DFT results

Q: What does r2SCAN with HSE06 band edges + a polaron self-interaction correction give for La on Hf's site in monoclinic HfO2 (P21/c) (in the growth that favours it most, with chemical potentials relative to the elements of -8.08 eV for La and -9.21 eV for Hf) (remark: not checked against measurements)?
A: The formation energy with Fermi level at valence band top (charge 0) is 3.27 eV.

Task: estimate the RPBE-D3//r2SCAN+rVV10 result for H2Se on an isolated monolayer of MoS2 (molecular adsorption, coverage 0.72 nm⁻²) (remark: not checked against measurements).
Answer: adsorption energy (negative if bound) -0.22 eV

Task: estimate the transition-state theory on rev-vdW-DF2//r2SCAN+rVV10 result for the ligand transfer F* + Hhfac → hfac* + HF, which hands hfac to a top Al atom (originally bonded to 2 O and 2 F) on amorphous Al2O3 with 7.2 F per nm² (1.11 nm² cell) (remark: r2SCAN+rVV10 missed its lab check on barriers; a lower path may exist; one patch of a glass that a learned potential made; the barrier may be largely the molecule's release from another site; the surface is metastable, as it has a lower form).
Answer: log10 of the rate of crossing the barrier in s⁻¹ (from the gas at 1 Torr, per free site, 150 °C) -1.5, log10 of the rate of crossing the barrier in s⁻¹ (from the gas at 1 Torr, per free site, 250 °C) -1.4, log10 of the rate of crossing the barrier in s⁻¹ (from the gas at 1 Torr, per free site, 350 °C) -1.3, log10 of the rate constant of crossing the barrier in s⁻¹ (from the adsorbed state, 150 °C) -1.0, log10 of the rate constant of crossing the barrier in s⁻¹ (from the adsorbed state, 250 °C) 1.6 and log10 of the rate constant of crossing the barrier in s⁻¹ (from the adsorbed state, 350 °C) 3.4

Task: estimate the r2SCAN+rVV10 result for regular Si-O bonding site near the all-amorphous interface of HfO2 on SiO2 (1.3 Å into the amorphous SiO2 from interface 1, total charge 0, reaction: Si-O + H2 → Si-H + H-O) (remark: one path at one site in one model; the products have a lower arrangement; not checked against measurements).
Answer: reverse barrier 0.93 eV and reaction energy (final less initial state) 3.00 eV

Task: estimate the PBEsol at r2SCAN's lattice result for a complex of an Au substitutional and an O interstitial defect in diamond cubic Si (Fd-3m) (charge -1, Cs symmetry, local vibrational mode: the 2nd highest of 2, mostly of atoms other than the defect's O).
Answer: harmonic wavenumber (64-site cell, one k-point) 580 cm-1

Task: estimate the PBE0-D3(BJ) on r2SCAN+rVV10 geometries result for the reaction Si-CH3 + H2O → Si-OH + CH4 of one molecule with one Si-CH3 bond in hydrogenated amorphous silicon carbide (SiC:H) with 42% H (modelled as Si40C44H60) (at one 1.88 Å bond picked as typical, with the attacked Si bonded to 4 C, and the leaving C to 3 H and 1 Si at angles of 106°, 108° and 120° to the bond) (remark: the same calculation in r2SCAN+rVV10 missed its lab check on reaction energies; the glass is a bond-switching model).
Answer: reaction energy (from the free gas and the empty glass, with the by-product removed to the gas, negative if favourable) -1.09 eV

Q: What does HSE06 on r2SCAN geometries give for an In atom (bonded to 6 O; 3.84 Å from the defect) at an O vacancy holding one H (charge -1; as H on metal; the missing O was bonded to 4 In; nearest metals In at 2.2 Å, In at 2.2 Å, In at 2.2 Å, In at 2.3 Å and In at 3.6 Å) in amorphous In-Ga-Zn oxide (In:Ga:Zn = 10:1:1) (remark: such values missed their lab check, which had only other elements; a learned potential made the glass; it may ionize in a larger cell; metals trap two of the electrons, and in HSE06 such forms are almost never as stable as charge +1)?
A: The quadrupole coupling C_Q of ¹¹⁵In is 165 MHz.

Task: estimate the r2SCAN result for a Zn atom (bonded to 4 O; 2.70 Å from the defect) at interstitial H (charge -1; as H on metal; nearest metals Zn at 1.7 Å, In at 1.9 Å, Zn at 2.7 Å, In at 2.9 Å and Ga at 3.3 Å) in InGaZnO4 (amorphous) (remark: not checked against measurements; a learned potential made the glass; usually not the lowest form at this charge; includes a lasting rearrangement of the glass; without the cell's charged background, about 0.2 eV higher per unit of positive charge; with the core hole its sign may differ).
Answer: initial-state Zn 1s binding-energy shift (relative to its element's mean in the defect-free film) 0.31 eV and initial-state Zn 1s binding-energy shift (relative to the same atom without the defect) -0.15 eV